DFT results

InGaZnO<sub>4</sub> (space group No. 10), F in an interstitial position, Ga and Zn ordered in rows, charge +2, spin 3/2, about Cs symmetry, nucleus: F with 1 Ga at 1.92 Å and 2 Zn at 1.99 to 2.00 Å, part of the defect, 4.45 Å from the atom with the most spin by HSE06 → net spin on the atom (in its Voronoi cell) 0.035 electrons, net s spin on the atom (in its PAW sphere) 0.001 electrons, net p spin on the atom (in its PAW sphere) 0.035 electrons
amorphous SiO<sub>2</sub> with 4.1×10¹⁴ OH/cm², reaction O-H* + Ru(cymene)(chd) → O-Ru(chd)(cymene·H)* (Ru(cymene)(chd) = (1,3-cyclohexadiene)(p-cymene)ruthenium) at a full inhibitor layer of acetic acid (bound by AcOH + OH* → C2H3O2* + H2O; 3.4 per nm²), less one molecule per cell,, 1.45 nm² cell, gas at 10 Pa by transition-state theory on rev-vdW-DF2//r2SCAN+rVV10 (remark: not checked against measurements; an unconfirmed saddle; one patch of a glass that a learned potential made; the product can fall back, so it assumes a further step that takes 1 s; the slab has a lower form; with estimated vibrations) → log10 of the net rate per site in s⁻¹, ignoring competing reactions (150 °C) -20.2, log10 of the net rate per site in s⁻¹, ignoring competing reactions (250 °C) -19.4, log10 of the net rate per site in s⁻¹, ignoring competing reactions (350 °C) -18.9